## AuY3Te2 [Fddd]
r²SCAN+rVV10 results
Fermi-level DOS including spin-orbit effects: 0.67 per eV per atom

## MnAu2Sn6 [Immm]
DFT (r2SCAN) results
Fermi-level DOS including spin-orbit effects: 0.37 per eV per atom

## AgPt2Mg3 [P4/mmm]
DFT (r2SCAN) results
Fermi-level DOS including spin-orbit effects: 0.25 per eV per atom

## Ga5ZnIr6 [Cmmm]
DFT (r2SCAN) results
Fermi-level DOS including spin-orbit effects: 0.11 per eV per atom

## W2RhB2 [Immm]
DFT (r2SCAN) results
Fermi-level DOS including spin-orbit effects: 0.35 per eV per atom
SOC-corrected cohesive energy: 6.91 eV per atom

## Pd9Mn2Sb [P4/mmm]
DFT (r2SCAN) results
Fermi-level DOS including spin-orbit effects: 0.65 per eV per atom

## CrAm3N5 [I4/mcm]
DFT (r2SCAN) results
Fermi-level DOS including spin-orbit effects: 0.52 per eV per atom

## In4PtRhY2 [Amm2]
DFT (r2SCAN) results
Fermi-level DOS including spin-orbit effects: 0.52 per eV per atom

## Pu3Cs2Se6 [C2/m]
r²SCAN+rVV10 results
Fermi-level DOS including spin-orbit effects: 0.96 per eV per atom

## ThIrGa [P-62m]
DFT (r2SCAN) results
Fermi-level DOS including spin-orbit effects: 0.56 per eV per atom

## IrRh5Hf2 [Pbam]
DFT (r2SCAN) results
Fermi-level DOS including spin-orbit effects: 0.79 per eV per atom
SOC-corrected cohesive energy: 6.38 eV per atom

## TlCs2TeSe [P2_1/m]
r²SCAN+rVV10 results
Fermi-level DOS including spin-orbit effects: 0.14 per eV per atom

## PtMnTi2Sb2 [R3m]
DFT (r2SCAN) results
Fermi-level DOS including spin-orbit effects: 0.31 per eV per atom

## Au2YTe3 [C2/m]
r²SCAN+rVV10 results
Fermi-level DOS including spin-orbit effects: 0.38 per eV per atom

## Zr4RhIr2 [R-3m]
DFT (r2SCAN) results
Fermi-level DOS including spin-orbit effects: 0.73 per eV per atom
SOC-corrected cohesive energy: 6.57 eV per atom

## Sn3Tl5Cl12 [P-62m]
r²SCAN+rVV10 results
Fermi-level DOS including spin-orbit effects: 0.38 per eV per atom

## As2Te [P-3m1]
r²SCAN+rVV10 results
Fermi-level DOS including spin-orbit effects: 0.04 per eV per atom

## PdWNb [P4/nmm]
DFT (r2SCAN) results
Fermi-level DOS including spin-orbit effects: 0.50 per eV per atom

## In3Zr2Hf4N3 [C2/c]
DFT (r2SCAN) results
Fermi-level DOS including spin-orbit effects: 0.35 per eV per atom

## Zn2YbLa [Fm-3m]
DFT (r2SCAN) results
Fermi-level DOS including spin-orbit effects: 1.27 per eV per atom

## Au2IrSr8 [C2/m]
r²SCAN+rVV10 results
Fermi-level DOS including spin-orbit effects: 0.69 per eV per atom

## Ga3Au2La3 [Cmcm]
DFT (r2SCAN) results
Fermi-level DOS including spin-orbit effects: 0.71 per eV per atom

## ZrPu3Rb4S8 [R-3m]
r²SCAN+rVV10 results
Fermi-level DOS including spin-orbit effects: 0.77 per eV per atom

## YAuSi3 [P2/m]
DFT (r2SCAN) results
Fermi-level DOS including spin-orbit effects: 0.25 per eV per atom